DFT (r2SCAN) gives RhSn2 (space group I4/mcm) (+3% biaxial strain in the (110) plane) a frequency of the lowest Γ-point optical mode (negative values denote imaginary frequencies) of 78.63 cm-1.
DFT (PBEsol) gives rhombohedral Na<sub>2</sub>Li<sub>2</sub>CaP<sub>2</sub> (space group R-3m, #166) a frequency of the lowest Γ-point optical mode (negative values denote imaginary frequencies) of 134.3 cm-1, a one-third of the trace of the high-frequency dielectric tensor of 7.801 and a n<sub>avg</sub> (long-wavelength limit, mean over directions) of 2.793.
rVV10 predicts that triclinic I<sub>8</sub>BrCl<sub>3</sub> (space group P1, #1) (-2.25% biaxial strain parallel to (100), zero out-of-plane strain) has a frequency of the lowest Γ-point optical mode (negative values denote imaginary frequencies) of 18.79 cm-1.
DFT (r2SCAN) predicts that Cd2AsI (space group I-42d) (on the lattice of Cd2AsBr) has a frequency of the lowest Γ-point optical mode (negative values denote imaginary frequencies) of 15.78 cm-1.
DFT (r2SCAN) gives MgCd3SSe3 (space group R3m) (+2% biaxial strain in the (0001) plane, other dimensions held) a frequency of the lowest Γ-point optical mode (negative values denote imaginary frequencies) of 31.39 cm-1.
SevenNet-0 (machine-learned potential) gives triclinic CaPb<sub>3</sub>Ga<sub>4</sub>O<sub>10</sub> (space group P1, #1) a frequency of the lowest Γ-point optical mode (negative values denote imaginary frequencies) of 27.48 cm-1.
DFT (PBEsol) gives orthorhombic AlBN<sub>2</sub> (space group Pmn2<sub>1</sub>, #31) (-1% biaxial strain parallel to (001)) a frequency of the lowest Γ-point optical mode (negative values denote imaginary frequencies) of 273.3 cm-1, a Tr(κ<sub>L</sub>)/3 at 300 K of 93.61 W m-1 K-1 and an isotopically pure lattice thermal conductivity κ<sub>pure</sub> at 300 K, averaged over x, y and z of 95.97 W m-1 K-1.
HSEsol gives orthorhombic ZrPt<sub>2</sub> (space group Immm, #71) a frequency of the lowest Γ-point optical mode (negative values denote imaginary frequencies) of 91.06 cm-1.
DFT (PBEsol) predicts that monoclinic RbBe<sub>2</sub>F<sub>5</sub> (space group C2, #5) (+1.5% shear deformation between [010] and [100]) has a frequency of the lowest Γ-point optical mode (negative values denote imaginary frequencies) of 47.16 cm-1, a one-third of the trace of the high-frequency dielectric tensor of 1.883 and a n<sub>avg</sub> (long-wavelength limit, mean over directions) of 1.372. When unstrained RbBe2F5 (phase not stated) is measured, the refractive index is 1.332 (mean index).
hybrid DFT (HSE06) gives monoclinic LuH<sub>2</sub>Se<sub>2</sub>Cl (space group P2<sub>1</sub>/m, #11) a frequency of the lowest Γ-point optical mode (negative values denote imaginary frequencies) of 51.89 cm-1.
DFT (r2SCAN) predicts that SrSc2O4 (space group Ama2) (+1% biaxial strain in the (010) plane) has a frequency of the lowest Γ-point optical mode (negative values denote imaginary frequencies) of -46.36 cm-1, a one-third of the trace of the high-frequency dielectric tensor of 3.249 and a n<sub>avg</sub> (long-wavelength limit, mean over directions) of 1.803.
hybrid DFT (HSE06) predicts that tetragonal WO<sub>3</sub> (space group P-42<sub>1</sub>m, #113) has a frequency of the lowest Γ-point optical mode (negative values denote imaginary frequencies) of 27.79 cm-1.
DFT (r2SCAN) predicts that Li3AgCl4 (space group R3m) has a frequency of the lowest Γ-point optical mode (negative values denote imaginary frequencies) of 21.14 cm-1.
hybrid DFT (HSE06) predicts that tetragonal Cs<sub>2</sub>CaH<sub>2</sub>F<sub>2</sub> (space group I4/mmm, #139) (P = 4 GPa) has a frequency of the lowest Γ-point optical mode (negative values denote imaginary frequencies) of 57.06 cm-1.
PET-OMAD-S (machine-learned potential) predicts that cubic CsAlH<sub>4</sub> (space group F-43m, #216) has a frequency of the lowest Γ-point optical mode (negative values denote imaginary frequencies) of 101.7 cm-1.
DFT (PBEsol) predicts that half-Heusler TiPtGe (space group F-43m, #216) (uniaxial strain ∥ [001]: +1%) has a frequency of the lowest Γ-point optical mode (negative values denote imaginary frequencies) of 197.0 cm-1.